DFT results

Compound; Case; Method; Remark; Result
the reaction Ru(tmm)(CO)3* → Ru(tmm)(CO)2* + CO* on Ru(0001) precovered with 7.5 NH per nm²; 1.59 nm² cell, tmm: trimethylenemethane; RPBE//rev-vdW-DF2; "the barrier may be too high, as the path starts above the reactants' lowest state; an earlier saddle may be higher"; saddle-point energy with respect to the gaseous reactant 0.86 eV
MoO2Br2(ads) → MoO2Br(ads) + Br(ads) on Mo(110) at a NH precoverage of 10.7 nm⁻²; A = 1.12 nm²; RPBE//rev-vdW-DF2; "the barrier may be far too high, as the path may not begin at the reactant's lowest pose; the saddle has no imaginary mode on a rigid slab; the layer rearranges into a higher form than its reference, and a lower one may exist"; "saddle-point energy with respect to the gaseous reactant 0.35 eV; ΔETS relative to the clean surface (gas-phase reference for both) 3.41 eV"